| compound | symmetry | system | functional | calculated bandgap [eV] |
|---|---|---|---|---|
| cubic InB$_{3}$N$_{4}$ | P$\bar{4}$3m, cubic | +0.75% biaxial strain in the (001) plane | GW (G0W0@PBE) | 4.42 |
| tetragonal Al$_{5}$CuTaW | P4/mmm, tetragonal | - | revPBE | 0.00 |